Compound; Space group; System; Functional; Remark; Result
trigonal ZrWSeTe3; P3m1; -; hybrid DFT (HSE06); -; density of states within about 0.2 eV of the Fermi level 0.159 states/eV per atom
hexagonal ScInS2; P6_3/mmc; -; DFT (r2SCAN); -; volume 22.5 Å³/atom
Cs3AgBr2; I4/mmm; -; DFT (PBEsol); -; formation energy -1.17 eV/atom
NaLa2AgTe4; P2/m; -; MACE-MPA-0 (machine-learned potential); without LO-TO splitting; highest zone-center phonon 157 cm-1
orthorhombic Sr2GeO4; Ama2; (010) in-plane biaxial strain of -3%, no out-of-plane cell relaxation; hybrid DFT (HSE06); -; theoretical band gap 5.09 eV
rhombohedral MgCdPd3Si; R3m; -; DFT (PBEsol); doubtful: the cell and its end members may not have kept one structure; energy of mixing from Mg2Pd3Si and Cd2Pd3Si in the R-3m structure -13.10 meV/atom
SnSi5; C2/m; -; LMBJ; -; hole mass (harmonic mean over directions) 0.224 m_e
rhombohedral CdAlAsSe; R3m; -; DFT (r2SCAN); -; bulk modulus 63 GPa